First-principles data

Task: estimate the PBEsol result for a 2D form of TeMoO6 (remark: doubtful).
Answer: work function Φ 8.30 eV

Q: What does PET-OMAD-S (machine-learned potential) give for BiNbAs2I2 (space group Imm2) (remark: without LO-TO splitting)?
A: The ω_max(Γ) is 252 cm^-1.

Q: What does LDA (VWN) give for TaZrC2 (space group R-3m, rhombohedral)?
A: The density of states within about 0.2 eV of the Fermi energy is 0.286 states/eV per atom and the mean carrier speed at the Fermi energy is 7.181 10⁵ m/s.

Task: estimate the PBE result for CSiGe (space group Cm, monoclinic).
Answer: crystal density 4.319 g/cc, average nearest-neighbor distance 1.853 angstrom, unit-cell parameter a 11.44 angstrom, cell length b 3.352 angstrom, cell parameter along the c axis 4.999 angstrom and lattice angle β of the conventional cell 115.3 degrees

Q: What does MACE-MPA-0 (machine-learned potential) give for Ca2YNbO6 (space group Cc) (remark: without LO-TO splitting)?
A: The ω_max(Γ) is 730 cm^-1.

Task: estimate the PBE result for ZrCoGe2Si2 (space group R3m).
Answer: computed energy gap 0.00 eV

Task: estimate the HSE06 result for Ge2Si3 (space group Cm) (at 2 GPa).
Answer: computed energy gap 1.09 eV

Task: estimate the PBE result for 2H-silicon.
Answer: Θ_D (elastic) 626.6 K
Experimentally, Si (diamond, Fd-3m) has a Debye temperature of 650 K (0 K).